compound	symmetry	method	result
ordered Zr0.75Ti0.25TaSi	Amm2, no. 38	r2SCAN	formation energy -0.70 eV/atom
O6 Pd1 V2	C2/m, no. 12	r2SCAN	lowest optical phonon frequency at Γ (imaginary shown as negative) 130.8 cm^-1